DFT results

| Compound | Space group | System | Theory | Result |
|---|---|---|---|---|
| NiAl₂O₄ spinel | - | substitutional As impurity at the Al site (AsAl), 25% As | DFT-HSE06 | density of electronic states g(E) within roughly 0.4 eV on either side of the Fermi level 0.000 states/eV per atom; total magnetization of the cell 4 Bohr magnetons; largest local magnetic moment (spin contribution) 1.722 Bohr magnetons |
| Hf4SnAsN2 | P-6m2 | W substituting for Hf (site 2 of 2), 1 in 16 | DFT (LDA) | density of electronic states g(E) within roughly 0.4 eV on either side of the Fermi level 0.379 states/eV per atom |
| Ca₄Ga₈Sn₃Ge (calcium gallium tin germanide) | I4/mmm | - | DFT-r2SCAN | density of electronic states g(E) within roughly 0.4 eV on either side of the Fermi level 0.424 states/eV per atom; CaGa₂Sn–CaGa₂Ge mixing energy (P4/mmm endmembers as reference) -1.152 meV per atom |
| V6RhCo | Pm-3 | Ir substituting for Co, 1 in 4 | r²SCAN+rVV10 | density of electronic states g(E) within roughly 0.4 eV on either side of the Fermi level 0.887 states/eV per atom |
| intermetallic Mg₅Zn | Pmmm | substitutional Cd impurity at the Zn site (CdZn), 1 in 12 | OFR2 | density of electronic states g(E) within roughly 0.4 eV on either side of the Fermi level 0.389 states/eV per atom |
| NiAs-type TiSe | P63/mmc | Pt substituting for Ti, 1 in 18 | DFT-PBEsol | density of electronic states g(E) within roughly 0.4 eV on either side of the Fermi level 0.682 states/eV per atom |
| intermetallic Sc₁₂ZrIn₃ | P4/mmm | substitutional Zn impurity at the In site (ZnIn) (site 2 of 2), 1 in 6 | DFT-r2SCAN | density of electronic states g(E) within roughly 0.4 eV on either side of the Fermi level 1.314 states/eV per atom |
| Ge₂BiInTe₅ | P3m1 | - | DFT-r2SCAN | density of electronic states g(E) within roughly 0.4 eV on either side of the Fermi level 0.274 states/eV per atom |
| Ba₇In₃O₂ (barium indium oxide) | P2/m | substitutional La impurity at the Ba site (LaBa) (site 3 of 4), 1 in 14 | mBEEF | density of electronic states g(E) within roughly 0.4 eV on either side of the Fermi level 0.489 states/eV per atom |
| Zr₂Al₂Si₂C₅ | R3̄m | neutral Al antisite on the Zr site (AlZr), 33-atom cell | DFT-r2SCAN | density of electronic states g(E) within roughly 0.4 eV on either side of the Fermi level 0.100 states/eV per atom |
| intermetallic Zr₂Ti₃Ir | R3̄m | substitutional W impurity at the Ti site (WTi), 1 in 12 | DFT-r2SCAN | density of electronic states g(E) within roughly 0.4 eV on either side of the Fermi level 1.065 states/eV per atom |
| intermetallic V₃Cr₅ | Cmmm | neutral vanadium antisite on the Cr site (site 3 of 3), 32-atom cell | DFT-PBEsol | density of electronic states g(E) within roughly 0.4 eV on either side of the Fermi level 0.794 states/eV per atom |
| β-Mn-type Mo₃Co₂N | - | neutral vacancy on the N sublattice (VN), 24-atom cell | DFT-HSE06 | density of electronic states g(E) within roughly 0.4 eV on either side of the Fermi level 0.439 states/eV per atom; spin polarization near the Fermi level -2.50 %; total magnetization of the cell 15.69 Bohr magnetons; largest local magnetic moment (spin contribution) 2.158 Bohr magnetons |
| La₈Ge₅Te | I4̄ | - | DFT-r2SCAN | density of electronic states g(E) within roughly 0.4 eV on either side of the Fermi level 0.691 states/eV per atom |
| intermetallic Ir₂RhNiAl₄ | P4mm | neutral Ni antisite on the Ir site (NiIr) (8-fold site), 32-atom cell | DFT (LDA) | density of electronic states g(E) within roughly 0.4 eV on either side of the Fermi level 0.356 states/eV per atom |
| Nb5B2As | Fmmm | - | r²SCAN+rVV10 | density of electronic states g(E) within roughly 0.4 eV on either side of the Fermi level 0.273 states/eV per atom |
| intermetallic MoIr₄Cu₃Al₄ | C2 | neutral vacancy on the Al sublattice (VAl) (next to 5 Al, 5 Cu and 2 Ir), 36-atom cell | DFT-HSE06 | density of electronic states g(E) within roughly 0.4 eV on either side of the Fermi level 0.384 states/eV per atom |
| Ca₆Pd₂Ge (calcium palladium germanide) | P31m | neutral C interstitial (Cᵢ), 27-atom cell | DFT-PBEsol | density of electronic states g(E) within roughly 0.4 eV on either side of the Fermi level 0.539 states/eV per atom |
| Hf4InSn | P4/mcc | - | r²SCAN+rVV10 | density of electronic states g(E) within roughly 0.4 eV on either side of the Fermi level 0.664 states/eV per atom |
| intermetallic Ta₂Ti₄SnPb | C2 | - | DFT-PBEsol | density of electronic states g(E) within roughly 0.4 eV on either side of the Fermi level 1.278 states/eV per atom; Ti₆SnPb–Ta₆SnPb mixing energy (F4132 endmembers as reference) 7.963 meV per atom |
| CoCu6Al | Pmmm | Ni substituting for Co, 1 in 4 | DFT-PBEsol | density of electronic states g(E) within roughly 0.4 eV on either side of the Fermi level 0.476 states/eV per atom; spin polarization near the Fermi level -7.88 %; total magnetization of the cell 0.724 Bohr magnetons; largest local magnetic moment (spin contribution) 1.233 Bohr magnetons |
| Ga2Al4N3As3 | P3m1 | neutral N vacancy (next to 4 Al), 36-atom cell | DFT-PBEsol | density of electronic states g(E) within roughly 0.4 eV on either side of the Fermi level 0.200 states/eV per atom |
| TiNi₂Si₆ (titanium nickel silicide) | P3̄m1 | - | DFT-HSE06 | density of electronic states g(E) within roughly 0.4 eV on either side of the Fermi level 0.283 states/eV per atom |
| Ru₂O₅ (ruthenium oxide) | C2/m | neutral vacancy on the Ru sublattice (VRu), 28-atom cell | r²SCAN+D3(BJ)-ATM | density of electronic states g(E) within roughly 0.4 eV on either side of the Fermi level 0.512 states/eV per atom |
| Ti2Mo4Si5 | C2/c | - | DFT-HSE06 | density of electronic states g(E) within roughly 0.4 eV on either side of the Fermi level 0.418 states/eV per atom |
| CoNiPtCu4 | C2/c | - | DFT-PBEsol | density of electronic states g(E) within roughly 0.4 eV on either side of the Fermi level 0.884 states/eV per atom; spin polarization near the Fermi level -48.92 %; largest local magnetic moment (spin contribution) 1.711 Bohr magnetons; CoPt₂Cu₄–CoNi₂Cu₄ mixing energy (Immm endmembers as reference) -3.682 meV per atom |
| Zr₂PdSb₃ (zirconium palladium antimonide) | P4̄m2 | - | DFT-r2SCAN | density of electronic states g(E) within roughly 0.4 eV on either side of the Fermi level 0.480 states/eV per atom |
| La8Rh5Ag | I-4 | - | HSE12s | density of electronic states g(E) within roughly 0.4 eV on either side of the Fermi level 0.505 states/eV per atom |
| intermetallic LaPd₄Zn | Cmmm | neutral vacancy on the Pd sublattice (VPd) (8-fold site), 36-atom cell | r²SCAN+SOC | density of electronic states g(E) within roughly 0.4 eV on either side of the Fermi level 0.344 states/eV per atom |
| rock salt ScN | Fm3̄m | substitutional Pb impurity at the Sc site (PbSc), 1 in 16 | DFT-r2SCAN | density of electronic states g(E) within roughly 0.4 eV on either side of the Fermi level 0.142 states/eV per atom |
| intermetallic TaRu₃ | P6₃/mmc | - | rVV10 | density of electronic states g(E) within roughly 0.4 eV on either side of the Fermi level 1.231 states/eV per atom |
| fluorite-type NiSi₂ | - | substitutional Bi impurity at the Ni site (BiNi), 1 in 16 | rVV10 | density of electronic states g(E) within roughly 0.4 eV on either side of the Fermi level 0.384 states/eV per atom |